Simulation summary

fourth transition state in the aqueous cleavage of the Si-N bond of Si(NH$_2$)(OH)$_2$-N(SiH$_3$)$_2$ (a cluster model of silicon nitride) by water (helped by NH$_3$), 3 further explicit waters, etchant at 1 mol/L, associative path; at this point: Si-N breaks and H transfer by ωB97M-V/SMD//B3LYP-D4 → Si-N Wiberg bond order (bond to the leaving group) 0.37, intrinsic atomic orbital charge on the central Si 1.81 e, intrinsic atomic orbital charge on the leaving N -1.10 e
interstitial O near the interface of amorphous Al2O3 on bixbyite In2O3(001), 5.0 Å into the amorphous Al2O3 from interface 1, bonded to 2 Al + 1 O at charge 0, bonded to 3 Al at charge -2 by HISS (remark: one site in one model; a metastable level in HSE06; its depth differs with its charge; the same calculation in HSE06 missed its lab check) → transition level above valence band of bixbyite In2O3 (0/-1) 3.10 eV, transition level above valence band of bixbyite In2O3 (-1/-2) 2.11 eV